cristobalite-like GeSe2 (I-42d), Bi on Ge's site by r2SCAN+rVV10 => Bi–Se nearest-neighbour bond length for charge +1 2.67 angstrom, displacement of Bi from the lattice site in charge state +1 0.47 angstrom, Bi–Se nearest-neighbour bond length for charge -1 2.74 angstrom, displacement of Bi from the lattice site in charge state -1 0.55 angstrom